[PBEsol] diffusion of the Ti vacancy along the coherent interface of C54 TiSi2(001) with O-terminated α-quartz SiO2(0001), matched at 1:1 surface cells, rotated by 0.1°, SiO2 strained by -2.9% and -3.4%, with a the shortest axis and c the longest (remark: the same calculation in r2SCAN missed its lab check; an idealized interface): E_seg relative to the same defect in bulk TiSi₂ (negative = bound) = -1.87 eV
[RPBE] diffusion of the interstitial H along the coincidence interface of C54 TiSi2(001) with Ti-terminated TiN(111), TiN strained -3.1% and -3.6% to fit a 7:19 ratio of surface cells at 4.2° rotation, in the setting with a shortest and c longest (remark: the same calculation in r2SCAN missed its lab check; an idealized interface; the host has moments that may be an artifact; not relaxed in its magnetic state; the interface was relaxed in a higher electronic state): E_seg relative to the same defect in bulk TiSi₂ (negative = bound) = -1.02 eV
[PBEsol] diffusion of the pair of substitutional Al and a vacancy on Si sites along the (011) twin boundary in C54 TiSi2, axes labelled shortest to longest as a, b, c (remark: not checked against measurements): E_seg relative to the same defect in bulk TiSi₂ (negative = bound) = -0.45 eV